## adsorbed SiI$_2$ on Mo(111)
rev-vdW-DF2 results
minimum adsorbate–surface I–Mo distance: 2.79 Å
minimum adsorbate–surface Si–Mo distance: 2.44 Å
longest intra-adsorbate I-Si bond length: 2.77 Å